Simulation summary

We ran MACE-MPA-0 (machine-learned potential) on Cd₃BeS₂Te₂ (space group Pm) and found that its lowest zone-center optical phonon frequency (negative if imaginary) is 34.16 cm⁻¹.

We ran r²SCAN on ordered Sc₀.₂Al₀.₄Ga₀.₄N (space group Imm2) and found that its atomic volume is 11.6 Å3/atom.

We ran HSE06+D3 on C₁₄H₈Se₂ (space group Pbca) (at 2 GPa) and found that its calculated smallest valence-to-conduction band gap at the same k-point is 3.109 eV and its hole conductivity effective mass (directional harmonic mean) is 1.176 m_e.

We ran vdW-DF on ordered TiS₀.₅Te₁.₅ (space group Pm) and found that its N(E) within ~0.2 eV of EF is 0.403 states/eV per atom.